DFT results

When the R-3m Bi(01-12)/Cmc21 Mg2PN3(100) interface is calculated with r2SCAN+rVV10 (remark: this method failed a lab check: work of separation), the work of separation is 0.523 J/m².

We ran r2SCAN+rVV10 on the P-3m1 Ta2C(0001)/Im-3m W(110) interface and found that its work of separation is 5.92 J/m², its shortest distance across is 2.64 Å and its contact potential is 0.0706 eV.

We ran r2SCAN+rVV10 on the Pm-3n V3Sn(100)/Fm-3m Au(110) interface, fit 4 and found that its work of separation is 3.29 J/m², its shortest distance across is 2.59 Å and its contact potential is -1.35 eV.

When the Fm-3m Ag(110)/P42/mnm IrO2(110) interface, fit 2 is calculated with r2SCAN+rVV10, the work of separation is 1.74 J/m², the shortest distance across is 2.30 Å and the contact potential is -1.82 eV.

When the Fm-3m Al(111)/Pnnm Zr2Se(100) interface is calculated with r2SCAN+rVV10, the work of separation is 1.56 J/m², the shortest distance across is 2.53 Å and the contact potential is 0.151 eV.

We ran r2SCAN+rVV10 on the Pm-3m LaMg(100)/P63/mmc Ru(10-10) interface, fit 3 and found that its work of separation is 3.73 J/m², its shortest distance across is 2.56 Å and its contact potential is -2.32 eV.

When the P-3m1 Ho2O2Se(0001)/R-3m Bi2Se3(0001) interface is calculated with r2SCAN+rVV10, the work of separation is 0.304 J/m², the shortest distance across is 2.98 Å and the interface dipole is -0.146 eV.

When the I41md NbAs(103)/Pnma Sr2Si(001) interface is calculated with r2SCAN+rVV10 (remark: this method failed a lab check: work of separation), the work of separation is 1.61 J/m².

We ran r2SCAN+rVV10 on the P63mc AlN(10-10)/I4/mmm Ba2HfS4(001) interface and found that its work of separation is 1.76 J/m², its shortest distance across is 2.37 Å and its interface dipole is 1.90 eV.

We ran r2SCAN+rVV10 on the Pm-3m SmRh(100)/Fd-3m ZrW2(100) interface and found that its work of separation is 5.34 J/m², its shortest distance across is 2.50 Å and its contact potential is 0.559 eV.

When the P63/mmc Ti(0001)/P63/mcm Ti5Si3(10-10) interface is calculated with r2SCAN+rVV10, the work of separation is 4.31 J/m², the shortest distance across is 2.52 Å and the contact potential is 0.994 eV.

We ran r2SCAN+rVV10 on the R-3m CuAlO2(01-12)/P63mc InN(11-20) interface and found that its work of separation is 1.31 J/m², its shortest distance across is 2.01 Å and its interface dipole is 0.00398 eV.

When the Fm-3m Cu(100)/C2/m As2Te3(001) interface is calculated with r2SCAN+rVV10 (remark: this method failed a lab check: work of separation), the work of separation is 1.51 J/m².

When the Pbcn AlTaO4(001)/P212121 BaGeO3(001) interface is calculated with r2SCAN+rVV10, the work of separation is 1.30 J/m², the shortest distance across is 2.14 Å and the interface dipole is 3.13 eV.

We ran r2SCAN+rVV10 on the I4/mmm Ba2ZnN2(110)/P42/mnm TiO2(110) interface and found that its work of separation is 0.841 J/m², its shortest distance across is 2.85 Å and its interface dipole is -2.21 eV.

When the Fm-3m NaCl(100)/I-42d AgGaSe2(110) interface is calculated with r2SCAN+rVV10, the work of separation is 0.182 J/m², the shortest distance across is 2.32 Å and the interface dipole is -0.686 eV.

We ran r2SCAN+rVV10 on the F-43m CdSe(110)/P42/nmc HfO2(100) interface and found that its work of separation is 0.726 J/m², its shortest distance across is 2.16 Å and its interface dipole is 0.936 eV.

When I41/amd ZrSiO4(100) on P-4m2 InGaSb2(001) [zincblende (100)] is calculated with r2SCAN+rVV10, the work of separation is 0.738 J/m², the shortest distance across is 2.10 Å and the interface dipole is -0.780 eV.

We ran r2SCAN+rVV10 on the P63/mmc CaIn2P2(10-10)/F-43m GaAs(110) interface and found that its work of separation is 0.374 J/m², its shortest distance across is 2.76 Å and its interface dipole is -0.311 eV.

We ran r2SCAN+rVV10 on the Pm-3m ZrIr3(110)/Fm-3m CoSi2(110) interface, fit 2 and found that its work of separation is 5.13 J/m², its shortest distance across is 2.35 Å and its contact potential is -0.163 eV.

When the Pnma BaCu2S2(100)/P4/nmm LaOCl(001) interface is calculated with r2SCAN+rVV10, the work of separation is 0.505 J/m², the shortest distance across is 2.98 Å and the interface dipole is -0.507 eV.

We ran r2SCAN+rVV10 on the Pm-3m TbMg(100)/Fm-3m TaN(100) interface, fit 2 and found that its work of separation is 2.51 J/m², its shortest distance across is 2.20 Å and its contact potential is -0.208 eV.

When the P-3m1 MgO2H2(0001)/Fd-3m Si(100) interface is calculated with r2SCAN+rVV10, the work of separation is 0.261 J/m², the shortest distance across is 2.50 Å and the interface dipole is -0.555 eV.

When Cmcm Pd3Te2(010) on Fm-3m Cu(111), fit 2 is calculated with r2SCAN+rVV10, the work of separation is 2.19 J/m², the shortest distance across is 2.44 Å and the contact potential is -0.0699 eV.

When P-31m SrSb2O6(11-20) on P42/mnm TiO2(101) is calculated with r2SCAN+rVV10, the work of separation is 1.42 J/m², the shortest distance across is 1.94 Å and the interface dipole is -0.306 eV.

When Pm-3m VIr3(110) on Pnnm FeAs2(010), fit 2 is calculated with r2SCAN+rVV10 (remark: this method failed a lab check: work of separation), the work of separation is 2.98 J/m².

When the P-4m2 AlGaAs2(112) [zincblende (110)]/P63/mmc MoS2(0001) interface is calculated with r2SCAN+rVV10, the work of separation is 0.258 J/m², the shortest distance across is 3.43 Å and the interface dipole is -0.115 eV.

When the F-43m BN(100)/R-3m NaErS2(10-14) interface is calculated with r2SCAN+rVV10, the work of separation is 0.949 J/m², the shortest distance across is 1.93 Å and the interface dipole is 0.759 eV.

When the C2/m TaSb2(10-1)/Fm-3m Rb2O(100) interface is calculated with r2SCAN+rVV10 (remark: this method failed a lab check: work of separation), the work of separation is 0.598 J/m².

When P42/mnm TiO2(100) on Pbcn AlTaO4(010) is calculated with r2SCAN+rVV10, the work of separation is 1.02 J/m², the shortest distance across is 1.78 Å and the interface dipole is 0.773 eV.

When the P6/mmm NbB2(10-11)/P6/mmm TiB2(10-11) interface is calculated with r2SCAN+rVV10, the work of separation is 5.71 J/m², the shortest distance across is 1.76 Å and the contact potential is -0.231 eV.

When the Pm-3m YAg(100)/Fd-3m CoAl2O4(100) interface is calculated with r2SCAN+rVV10 (remark: this method failed a lab check: work of separation), the work of separation is 3.61 J/m².